formula	symmetry	method	result
SnZnCu₆	P6̄m2	GGA-PBEsol	mass per unit volume 9.17 g/cm³; density of states at the Fermi level 0.32 per eV per atom
Y2Pd2O7	Fd-3m	r²SCAN	mass per unit volume 6.40 g/cm³; energy relative to competing phases -114 meV per atom; E_coh per atom 5.45 eV/atom